First-principles data

With r2SCAN+rVV10, we obtain for the reaction PH3(g) → PH2* + H* (dissociative adsorption; PH2 goes to the In rest atom and H to the In adatom) at an adatom and the nearest rest atom (bare In and bare In) on clean InN(0001) surface with indium adatoms in a (2×2) arrangement (lateral cell area of 1.30 nm²) (remark: its electronic state is in doubt) a Bader charge of the reacting P atom at the transition state of 0.81 e and a Bader charge of the reacting H atom at the transition state of -0.16 e.